Calculated properties

According to r2SCAN+rVV10 with HSE06 band edges, tetragonal ZrO2(001) on a hexagonal CdSe(11-20) substrate has a band offset VBM(film) − VBM(substrate) of -2.53 eV and a band offset CBM(film) − CBM(substrate) of 1.71 eV. At the HSE06 + spin-orbit coupling level, the GaAsP (25% P)/AlP interface grown on AlP(001) shows a band offset CBM(second layer) − CBM(first layer) of -0.604 eV, a band offset VBM(first layer) − VBM(second layer) of 1.16 eV, a calculated energy gap of the first layer of 1.69 eV and a calculated energy gap of the second layer of 2.25 eV. According to r2SCAN+rVV10, cubic PbS(110)/monoclinic InTaO4(110), fit 2 has a work of separation of 0.690 J m⁻², a closest atomic contact across the interface of 2.41 angstrom and an interface dipole (ID) of -0.342 eV. At the r2SCAN+rVV10 level, I4/mcm CuAl2(110) on Pm-3m HfIr3(111) shows a work of separation of 4.59 J m⁻², a closest atomic contact across the interface of 2.46 angstrom and a contact potential difference V_CPD of -0.423 eV. According to r2SCAN+rVV10, C2/m TaSb2(001) on Fm-3m TiC(100), fit 2 has a work of separation of 2.35 J m⁻², a closest atomic contact across the interface of 2.15 angstrom and a contact potential difference V_CPD of -0.904 eV. According to r2SCAN+rVV10, chalcopyrite AgInTe2(001)/tetragonal CuInS2(110) has a work of separation of 0.350 J m⁻², a closest atomic contact across the interface of 2.53 angstrom and an interface dipole (ID) of 0.118 eV. At the r2SCAN+rVV10 level, Fm-3m Al(100) on P4/nmm NaMgAs(101), fit 3 (remark: this method failed a lab check: work of separation) shows a work of separation of 0.685 J m⁻². At the r2SCAN+rVV10 level, tetragonal YPO4(100)/cubic ZrO2(111) shows a work of separation of 1.46 J m⁻², a closest atomic contact across the interface of 2.15 angstrom and an interface dipole (ID) of 0.377 eV. According to r2SCAN+rVV10 with HSE06 band edges, 1:2 ordered perovskite Ba3MgNb2O9(10-12) on a rhombohedral MoS2(0001) substrate, fit 2 has a band offset VBM(film) − VBM(substrate) of -1.50 eV and a band offset CBM(film) − CBM(substrate) of 1.35 eV. According to r2SCAN+rVV10, AlB2-type YSi2(10-11)/cubic LuMg(100) has a work of separation of 2.58 J m⁻², a closest atomic contact across the interface of 2.75 angstrom and a contact potential difference V_CPD of 0.877 eV. According to r2SCAN+rVV10, P63/mmc Re(0001) on R-3m B(10-11) has a closest atomic contact across the interface of 2.12 angstrom. According to DFT (r2SCAN), YCoC (space group P42/mmc) has an energy liberated by reaction with solid Al of 0.90 eV per Al atom and a weight gain in the first step of aluminum uptake of 18.8 %. At the r2SCAN+rVV10 level, orthorhombic AgCuS(100)/rhombohedral KYS2(0001) shows a work of separation of 0.597 J m⁻², a closest atomic contact across the interface of 2.50 angstrom and an interface dipole (ID) of 3.06 eV. At the r2SCAN+rVV10 with HSE06 band edges level, rhombohedral ZnSnF6(11-20) on a cubic CaO(100) substrate shows a band offset VBM(film) − VBM(substrate) of -4.55 eV and a band offset CBM(film) − CBM(substrate) of -3.53 eV. According to r2SCAN+rVV10 with HSE06 band edges, cubic AlP(110) on a cubic Ca3SnO(110) substrate has a band offset VBM(film) − VBM(substrate) of -2.38 eV and a band offset CBM(film) − CBM(substrate) of -0.360 eV. At the DFT (r2SCAN) level, InTi on amorphous Al2O3 (remark: a learned potential made the glass) shows a work function of the separated electrode of 4.02 eV and an unrelaxed W_sep of 0.971 J m⁻². At the r2SCAN+rVV10 with HSE06 band edges level, R-3m RbLaSe2(0001) on P63/mmc InSe(0001) shows a band offset VBM(film) − VBM(substrate) of 1.21 eV and a band offset CBM(film) − CBM(substrate) of 2.96 eV. At the r2SCAN+rVV10 level, cubic ScAl3(100)/tetragonal HfO2(001) (remark: this method failed a lab check: work of separation) shows a work of separation of 1.41 J m⁻². At the DFT (r2SCAN) level, Tl2ZrO3 (space group Pnma) (remark: the crystal is unstable) shows an energy liberated by reaction with solid Al of 5.80 eV per Al atom. According to r2SCAN+rVV10 with HSE06 band edges, I-42d SiO2(001) on I4/mmm Ca4Bi2O(001) has a band offset VBM(film) − VBM(substrate) of -5.69 eV and a band offset CBM(film) − CBM(substrate) of 1.21 eV. At the r2SCAN+rVV10 level, tetragonal MgAs4(100)/monoclinic Cu2SiSe3(010) shows a work of separation of 0.634 J m⁻², a closest atomic contact across the interface of 2.32 angstrom and an interface dipole (ID) of -0.435 eV. At the r2SCAN+rVV10 with HSE06 band edges level, Fd-3m Ca2Nb2O7(110) on I-42d CuGaS2(110) shows a band offset VBM(film) − VBM(substrate) of -1.27 eV and a band offset CBM(film) − CBM(substrate) of -0.523 eV. According to a dielectric-dependent hybrid + spin-orbit coupling, the NaTaO3/KTa0.25Sb0.75O3 interface grown on NaTaO3(001) has a band offset VBM(first layer) − VBM(second layer) of 0.355 eV, a calculated energy gap of the first layer of 4.48 eV and a calculated energy gap of the second layer of 3.73 eV. At the r2SCAN+rVV10 level, monoclinic ZrTe3(001)/cubic CoSi2(111) shows a work of separation of 0.672 J m⁻², a closest atomic contact across the interface of 2.66 angstrom and a contact potential difference V_CPD of -0.433 eV.